First-principles data

At the PBE level, a (11-20) slab of GeSnSTe (#160) (film 6.3 angstroms in thickness) shows a mean nearest-neighbor separation of 2.590 Å, a height difference between the highest and lowest nuclei in the film of 4.323 Å and a shortest nearest-neighbor distance of 2.452 Å.

At the PBEsol level, a (110) slab of B2 AlNi (#221) (film 12.1 angstroms in thickness) shows a mean nearest-neighbor separation of 2.447 Å, a height difference between the highest and lowest nuclei in the film of 10.30 Å and a shortest nearest-neighbor distance of 2.388 Å.